DFT results

bare C54-TiSi2(001), surface Si atom (bonded to 4 Ti and 3 Si, and to Ge of the adsorbate; 0.1 Å below the adsorbate-free surface's top heavy atom; one of 2 alike) beside intact adsorbed GeH4, coverage 0.64 per nm²; r2SCAN+rVV10 (remark: the thin slab distorts; the surface is metastable, as it has a lower form; partly dissociated, with a bond stretched by over 18%; at best metastable, as a reacted form is lower); smallest bond length d(Si–Ti) 2.48 Å; maximum bond distance r_max(Si–Ti) 2.82 Å; length of the shortest silicon–silicon bond 2.53 Å; longest Si–Si bond length 2.58 Å; distance from surface Si to the bonded Ge atom of the adsorbate 2.68 Å